DFT results

a-Si₃N₄ with 4.3 NH₂/nm² and 4.3 NH/nm², reaction N-H* + Ru(EtCp)2 → N-Ru(EtCp)* + EtCpH (Ru(EtCp)2 = bis(ethylcyclopentadienyl)ruthenium) at a full inhibitor layer of trichloro(propyl)silane (bound by Si(nPr)Cl3 + H* → SiC3H7Cl2* + HCl; 2.6 per nm²), less one molecule per cell,, A = 1.16 nm², P = 10 Pa
functional: transition-state theory on HSE06-D3(BJ)//r2SCAN+rVV10
remark: not checked against measurements; its edge-sharing tetrahedra may be unusually reactive; one patch of a glass that a learned potential made; the slab has a lower form; with estimated vibrations
base-10 logarithm of the per-site net rate in s⁻¹ at 150 °C, assuming no competing reactions: -37.3
base-10 logarithm of the per-site net rate in s⁻¹ at 250 °C, assuming no competing reactions: -30.4
base-10 logarithm of the per-site net rate in s⁻¹ at 350 °C, assuming no competing reactions: -25.7

clean tungsten (110) surface, reaction [CHO2]* + HfCl4 → Cl* + [CHO2]HfCl3* at a full inhibitor layer of HCOOH (bound by HCOOH → CHO2* + ½ H2; 7.4 per nm²), A = 1.48 nm², P = 10 Pa
functional: transition-state theory on r2SCAN+rVV10
remark: not checked against measurements; from a constrained structure, not a true saddle; the product can fall back, so it assumes a further step that takes 1 s; with estimated vibrations
base-10 logarithm of the per-site net rate in s⁻¹ at 150 °C, assuming no competing reactions: -22.6
base-10 logarithm of the per-site net rate in s⁻¹ at 250 °C, assuming no competing reactions: -18.2
base-10 logarithm of the per-site net rate in s⁻¹ at 350 °C, assuming no competing reactions: -16.7

bare Ru(0001), reaction TiCl4 → TiCl3* + Cl* at a full inhibitor layer of bis(dimethylamino)dimethylsilane (bound by SiMe2(NMe2)2 → SiC6H17N2* + ½ H2; 1.9 per nm²), 1.57 nm² cell, gas at 10 Pa
functional: transition-state theory on rev-vdW-DF2//r2SCAN+rVV10
remark: not checked against measurements; from a constrained structure, not a true saddle; the adsorbed precursor is ionized, so this holds only at about one per cell; the inhibitors move aside, over an unknown barrier; the product can fall back, so it assumes a further step that takes 1 s; the rate leaves out the wait in a deeper state, so may be far too fast; the top may be a constrained point on the way into the layer; with estimated vibrations
base-10 logarithm of the per-site net rate in s⁻¹ at 150 °C, assuming no competing reactions: 4.0
base-10 logarithm of the per-site net rate in s⁻¹ at 250 °C, assuming no competing reactions: 1.8
base-10 logarithm of the per-site net rate in s⁻¹ at 350 °C, assuming no competing reactions: -0.5

amorphous SiO₂ with 4.1 OH/nm², reaction [C4H10O2Si]H* + RuO4 → [C4H10O2Si]ORuO2(OH)* at a full inhibitor layer of butyltrihydroxysilane (bound by Si(nBu)(OH)3 + H* → SiC4H11O2* + H2O; 2.8 per nm²), A = 1.45 nm², P = 10 Pa
functional: transition-state theory on rev-vdW-DF2//r2SCAN+rVV10
remark: not checked against measurements; one patch of a glass that a learned potential made; the product can fall back, so it assumes a further step that takes 1 s; the slab has a lower form; with estimated vibrations
base-10 logarithm of the per-site net rate in s⁻¹ at 150 °C, assuming no competing reactions: -8.0
base-10 logarithm of the per-site net rate in s⁻¹ at 250 °C, assuming no competing reactions: -7.5
base-10 logarithm of the per-site net rate in s⁻¹ at 350 °C, assuming no competing reactions: -8.2

amorphous Al₂O₃ with 7.2 OH/nm², reaction O-H* + MoOCl4 → O-MoOCl3* + HCl at a full inhibitor layer of ethanol (bound by EtOH + OH* → C2H5O* + H2O; 5.4 per nm²), less one molecule per cell,, A = 1.11 nm², P = 10 Pa
functional: transition-state theory on HSE06-D3(BJ)//r2SCAN+rVV10
remark: not checked against measurements; from a constrained structure, not a true saddle; one patch of a glass that a learned potential made; the slab has a lower form; with estimated vibrations
base-10 logarithm of the per-site net rate in s⁻¹ at 250 °C, assuming no competing reactions: -11.8
base-10 logarithm of the per-site net rate in s⁻¹ at 400 °C, assuming no competing reactions: -9.3
base-10 logarithm of the per-site net rate in s⁻¹ at 550 °C, assuming no competing reactions: -7.6

hydroxylated monoclinic ZrO2(-111), with 4.5 bridging OH per nm², reaction O-H* + MoO2Cl2 → O-MoO2Cl* + HCl at a full inhibitor layer of butanal (bound by butanal + H* → C4H9O*; 3.0 per nm²), 1.33 nm² cell, gas at 10 Pa
functional: transition-state theory on r2SCAN+rVV10
remark: not checked against measurements; a lower path may exist; from a constrained structure, not a true saddle; other bonds change too; the top may be a constrained point on the way into the layer; with estimated vibrations
base-10 logarithm of the per-site net rate in s⁻¹ at 250 °C, assuming no competing reactions: 2.7
base-10 logarithm of the per-site net rate in s⁻¹ at 400 °C, assuming no competing reactions: 1.9
base-10 logarithm of the per-site net rate in s⁻¹ at 550 °C, assuming no competing reactions: 1.4

amorphous TiO₂ with 4.1 OH/nm², reaction O-H* + Ru(tmm)(CO)3 → O-Ru(CO)3(tmm·H)* (Ru(tmm)(CO)3 = tricarbonyl(trimethylenemethane)ruthenium) at a full inhibitor layer of pyridine (bound by pyridine + H* → C5H6N*; 1.4 per nm²), A = 1.46 nm², P = 10 Pa
functional: transition-state theory on rev-vdW-DF2//r2SCAN+rVV10
remark: not checked against measurements; a higher saddle may lie on the way; an unconfirmed saddle; one patch of a glass that a learned potential made; the product can fall back, so it assumes a further step that takes 1 s; the reference layer relaxed to a lower form; with estimated vibrations
base-10 logarithm of the per-site net rate in s⁻¹ at 150 °C, assuming no competing reactions: -11.6
base-10 logarithm of the per-site net rate in s⁻¹ at 250 °C, assuming no competing reactions: -12.1
base-10 logarithm of the per-site net rate in s⁻¹ at 350 °C, assuming no competing reactions: -12.4

clean copper (111) surface, reaction HfCp(NMe2)3 → C11H22HfN3* + H* (by C-H scission; HfCp(NMe2)3 = (cyclopentadienyl)tris(dimethylamido)hafnium) at a full inhibitor layer of aniline (bound by aniline → C6H6N* + ½ H2; 5.4 per nm²), less one molecule per cell,, A = 1.48 nm², P = 10 Pa
functional: transition-state theory on r2SCAN+rVV10
remark: not checked against measurements; a product has no bond to the surface, and might desorb; an unconfirmed saddle; with estimated vibrations
base-10 logarithm of the per-site net rate in s⁻¹ at 150 °C, assuming no competing reactions: -21.6
base-10 logarithm of the per-site net rate in s⁻¹ at 250 °C, assuming no competing reactions: -18.0
base-10 logarithm of the per-site net rate in s⁻¹ at 350 °C, assuming no competing reactions: -15.5